Relaxed structures from a DFT study of the aqueous cleavage of the Si-N bond of Si(OSi(OH)3)(OH)2-NHSiH3 (a cluster model of nitride with silica on it) by water (helped by NH3); 3 further explicit waters

They can include metastable forms and fragments. Learned potentials proposed many of the starting structures.

The reactants' complex (20 H, 2 N, 10 O and 3 Si atoms, singlet), relaxed in B3LYP-D4 in a continuum of water:
35
pbc="F F F"
O -3.128 -1.182 0.023
Si -1.545 -1.561 -0.074
O -1.399 -3.127 0.364
O -1.059 -1.32 -1.632
O -0.664 -0.625 0.917
Si 0.412 0.606 1.141
O -0.647 1.891 1.32
O 1.444 0.762 -0.056
N 1.254 0.35 2.62
Si 2.903 -0.138 2.796
O 1.322 -3.508 0.234
N -1.677 1.363 -2.439
O 1.627 -1.376 -1.487
O 0.871 2.415 -2
O -3.07 1.578 0.075
H -3.298 -0.211 0.072
H -0.454 -3.426 0.381
H -0.077 -1.371 -1.772
H -0.265 2.767 1.473
H 0.907 3.317 -1.649
H 0.693 0.314 3.472
H 3.167 -0.347 4.242
H 3.85 0.885 2.282
H 3.206 -1.407 2.076
H 1.558 -2.778 -0.388
H 1.744 -3.261 1.072
H -2.309 1.625 -1.658
H -1.504 0.341 -2.37
H -2.107 1.597 -3.338
H 2.278 -1.294 -2.199
H 1.651 -0.509 -0.95
H 1.113 1.814 -1.223
H -0.757 1.859 -2.328
H -2.267 1.8 0.607
H -3.777 2.158 0.395

The products' complex (20 H, 2 N, 10 O and 3 Si atoms, singlet), relaxed in B3LYP-D4 in a continuum of water:
35
pbc="F F F"
O 1.036 -1.095 -0.589
Si 1.702 0.341 -0.448
O 1.491 1.032 1.035
O 3.34 0.356 -0.705
O 1.044 1.445 -1.493
Si -0.275 1.772 -2.386
O -0.295 0.842 -3.731
O -1.645 1.57 -1.508
N 1.813 -0.659 3.185
Si 0.572 -0.363 4.38
O -0.277 3.35 -2.813
N -1.28 -1.244 0.771
O -1.244 1.649 1.319
O -2.659 -0.935 -1.764
O -0.24 -1.688 -2.761
H 0.321 -1.529 -1.925
H 1.629 0.425 1.823
H 3.671 -0.174 -1.444
H -0.233 -0.133 -3.558
H -2.109 0.696 -1.602
H 1.791 -1.587 2.755
H 0.652 1.065 4.766
H -0.734 -0.655 3.746
H 0.699 -1.192 5.609
H 0.55 3.745 -3.128
H -2.014 -1.374 0.059
H -1.398 -0.304 1.19
H -1.349 -1.965 1.494
H -0.329 -1.268 0.279
H -0.265 1.562 1.3
H -1.482 1.749 0.374
H -1.903 -1.362 -2.238
H -3.445 -1.093 -2.308
H 0.095 -2.49 -3.185
H 2.771 -0.487 3.5

An intermediate (20 H, 2 N, 10 O and 3 Si atoms, singlet), relaxed in B3LYP-D4 in a continuum of water:
35
pbc="F F F"
O -1.679 -0.556 -2.007
Si -1.778 1.039 -1.582
O -1.206 1.988 -2.791
O -3.371 1.424 -1.466
O -1.021 1.264 -0.188
Si 0.187 0.566 0.906
O 1.414 -0.174 1.993
O 1.412 1.359 0.014
N -0.631 1.353 2.226
Si -2.028 2.349 2.08
O -0.162 -1.027 0.421
N 1.161 -2.748 2.59
O 1.453 1.402 -2.724
O 0.708 -1.276 -3.124
O 1.748 -2.429 -0.884
H -0.871 -0.849 -2.5
H -0.224 1.905 -2.903
H -3.768 1.397 -0.582
H 1.775 0.413 2.671
H 2.294 1.146 0.35
H -0.287 1.194 3.171
H -3.238 1.66 1.552
H -1.836 3.586 1.28
H -2.376 2.788 3.464
H -0.823 -1.078 -0.293
H 0.182 -2.963 2.805
H 1.749 -3.037 3.379
H 1.437 -3.276 1.754
H 1.27 -1.694 2.395
H 1.337 0.459 -2.969
H 1.494 1.394 -1.734
H 0.791 -1.823 -3.919
H 1.157 -1.776 -2.393
H 1.112 -1.918 -0.319
H 2.62 -2.062 -0.673

An intermediate (20 H, 2 N, 10 O and 3 Si atoms, singlet), relaxed in B3LYP-D4 in a continuum of water:
35
pbc="F F F"
O 3.226 -0.535 -1.217
Si 1.645 -0.727 -0.81
O 1.575 -1.982 0.246
O 0.789 -1.075 -2.142
O 1.121 0.626 -0.084
Si -0.173 1.443 0.545
O 0.226 0.994 2.179
O -1.677 0.746 0.485
N -0.603 2.039 -1.4
Si 0.556 3.157 -2.184
O -2.19 -1.385 2.108
N -1.796 -1.491 -1.736
O -0.809 -3.319 0.726
O 1.652 -1.177 2.772
O -0.009 3.093 0.774
H 3.461 0.199 -1.803
H 1.695 -1.739 1.21
H -0.222 -1.253 -2.032
H -0.424 1.245 2.851
H -1.851 0.046 1.162
H -0.717 1.183 -1.951
H 1.916 2.891 -1.678
H 0.518 2.917 -3.646
H 0.126 4.538 -1.89
H -1.796 -1.319 2.991
H -1.683 -2.105 1.656
H -2.425 -1.46 -2.541
H -1.943 -2.384 -1.263
H -2.083 -0.754 -1.085
H 0.053 -2.901 0.498
H -0.579 -4.081 1.279
H 2.523 -0.886 3.083
H 1.134 -0.339 2.613
H 0.302 3.333 1.659
H -1.538 2.461 -1.375
